MoCl5 adsorbed on the bare (110) facet of Mo, adsorbed as the whole molecule, 0.89 per square nanometre; r²SCAN+rVV10 (remark: at best metastable, as a reacted form is lower in r2SCAN+rVV10); slab deformation energy 0.27 eV; deformation energy of the adsorbate 2.97 eV; interaction energy (E_int) of the distorted fragments, adsorbate and surface -10.02 eV; nonlocal dispersion contribution to the adsorption energy -0.87 eV; change in zero-point energy upon adsorption 0.01 eV; ω_max of the adsorbate (harmonic) 328 cm⁻¹
MoF6 adsorbed on a free sheet of graphene, coverage 0.77 per nm², intact; r²SCAN+rVV10; slab deformation energy 0.00 eV; deformation energy of the adsorbate 0.06 eV; interaction energy (E_int) of the distorted fragments, adsorbate and surface -0.67 eV; nonlocal dispersion contribution to the adsorption energy -0.20 eV
benzene adsorbed on bare RuO2(110), adsorbed as the whole molecule, 0.85 per square nanometre; r²SCAN+rVV10 (remark: the slab's magnetism is unchecked; the slab's magnetism is probably much exaggerated); slab deformation energy 2.52 eV; deformation energy of the adsorbate 3.76 eV; interaction energy (E_int) of the distorted fragments, adsorbate and surface -7.67 eV; nonlocal dispersion contribution to the adsorption energy -0.70 eV
(benzene)(1,3-cyclohexadiene)ruthenium adsorbed on W(110), with half a layer of O in threefold hollows (2×1), adsorbed as the whole molecule, 0.88 per square nanometre; r²SCAN+rVV10 (remark: at best metastable, as a reacted form is lower in r2SCAN+rVV10); slab deformation energy 0.02 eV; deformation energy of the adsorbate 0.03 eV; interaction energy (E_int) of the distorted fragments, adsorbate and surface -0.92 eV; nonlocal dispersion contribution to the adsorption energy -0.68 eV
SiI4 on α-cristobalite SiO2(101) with 4.9 single silanols per nm², adsorbed as the whole molecule, 0.61 per square nanometre; r²SCAN+rVV10; slab deformation energy 0.13 eV; deformation energy of the adsorbate 0.01 eV; interaction energy (E_int) of the distorted fragments, adsorbate and surface -0.78 eV; nonlocal dispersion contribution to the adsorption energy -0.41 eV; change in zero-point energy upon adsorption 0.01 eV; ω_max of the adsorbate (harmonic) 411 cm⁻¹
BuNH2 adsorbed on hydroxylated monoclinic HfO2(-111), with 2.3 terminal OH and 2.3 bridging OH per nm², adsorbed as the whole molecule, 0.76 per square nanometre; r²SCAN+rVV10; slab deformation energy 0.23 eV; deformation energy of the adsorbate 0.12 eV; interaction energy (E_int) of the distorted fragments, adsorbate and surface -2.11 eV; nonlocal dispersion contribution to the adsorption energy -0.45 eV
HfCp(NMe2)3 adsorbed on bare amorphous InGaZnO4, adsorbed as the whole molecule, 0.86 per square nanometre; r²SCAN+rVV10 (remark: one small patch, and a learned potential made the glass); slab deformation energy 1.53 eV; deformation energy of the adsorbate 2.10 eV; interaction energy (E_int) of the distorted fragments, adsorbate and surface -7.21 eV; nonlocal dispersion contribution to the adsorption energy -1.01 eV
AlMe2Cl adsorbed on bare anatase TiO2(101), adsorbed as the whole molecule, 0.86 per square nanometre; r²SCAN+rVV10; slab deformation energy 0.71 eV; deformation energy of the adsorbate 0.74 eV; interaction energy (E_int) of the distorted fragments, adsorbate and surface -3.57 eV; nonlocal dispersion contribution to the adsorption energy -0.40 eV
SiMeCl3 adsorbed on TiN(111), with a full layer of NH in the places of the next N, adsorbed as the whole molecule, 1.08 per square nanometre; r²SCAN+rVV10 (remark: an idealized termination); slab deformation energy 0.03 eV; deformation energy of the adsorbate 0.00 eV; interaction energy (E_int) of the distorted fragments, adsorbate and surface -0.49 eV; nonlocal dispersion contribution to the adsorption energy -0.34 eV
C2H2/CoSi2(111), clean surface, Si-Co-Si trilayer termination, adsorbed as the whole molecule, 0.91 per square nanometre; r²SCAN+rVV10; slab deformation energy 0.21 eV; deformation energy of the adsorbate 3.48 eV; interaction energy (E_int) of the distorted fragments, adsorbate and surface -6.62 eV; nonlocal dispersion contribution to the adsorption energy -0.23 eV; change in zero-point energy upon adsorption 0.11 eV; ω_max of the adsorbate (harmonic) 3060 cm⁻¹
atomic fluorine adsorbed on the clean (100) facet of Cu, 0.99 adsorbates per nm²; r²SCAN+rVV10; slab deformation energy 0.09 eV; interaction energy (E_int) of the distorted fragments, adsorbate and surface -4.30 eV; nonlocal dispersion contribution to the adsorption energy -0.07 eV; change in zero-point energy upon adsorption 0.04 eV; ω_max of the adsorbate (harmonic) 420 cm⁻¹
BuPO3H2 adsorbed on Ru(0001), with a full layer of H in fcc hollows, adsorbed as the whole molecule, 0.63 per square nanometre; r²SCAN+rVV10; slab deformation energy 0.06 eV; deformation energy of the adsorbate 0.04 eV; interaction energy (E_int) of the distorted fragments, adsorbate and surface -0.93 eV; nonlocal dispersion contribution to the adsorption energy -0.57 eV
SiCl4 adsorbed on fluorinated bixbyite In2O3(111) with 3.4 bridging F per nm², adsorbed as the whole molecule, 0.56 per square nanometre; r²SCAN+rVV10 (remark: at best metastable, as a reacted form is lower in r2SCAN+rVV10; a bond of the surface opens); slab deformation energy 1.73 eV; deformation energy of the adsorbate 2.60 eV; interaction energy (E_int) of the distorted fragments, adsorbate and surface -5.41 eV; nonlocal dispersion contribution to the adsorption energy -0.51 eV; change in zero-point energy upon adsorption 0.02 eV; ω_max of the adsorbate (harmonic) 767 cm⁻¹
HfF4/β-Si3N4(0001) with 6.0 NH2 and 6.0 NH per nm², adsorbed as the whole molecule, 0.67 per square nanometre; r²SCAN+rVV10; slab deformation energy 0.53 eV; deformation energy of the adsorbate 0.99 eV; interaction energy (E_int) of the distorted fragments, adsorbate and surface -3.14 eV; nonlocal dispersion contribution to the adsorption energy -0.30 eV; change in zero-point energy upon adsorption 0.02 eV; ω_max of the adsorbate (harmonic) 649 cm⁻¹
SiH4 adsorbed on bare Au(111), coverage 0.86 per nm², intact; r²SCAN+rVV10 (remark: the real surface's reconstruction is left out); slab deformation energy 0.00 eV; deformation energy of the adsorbate 0.00 eV; interaction energy (E_int) of the distorted fragments, adsorbate and surface -0.33 eV; nonlocal dispersion contribution to the adsorption energy -0.21 eV; change in zero-point energy upon adsorption 0.01 eV; ω_max of the adsorbate (harmonic) 2214 cm⁻¹
1,3-dimethylimidazol-2-ylidene adsorbed on Si(100)-(2×1), with one H on each dimer atom, coverage 0.85 per nm², intact; r²SCAN+rVV10; slab deformation energy 0.05 eV; deformation energy of the adsorbate 0.01 eV; interaction energy (E_int) of the distorted fragments, adsorbate and surface -0.48 eV; nonlocal dispersion contribution to the adsorption energy -0.28 eV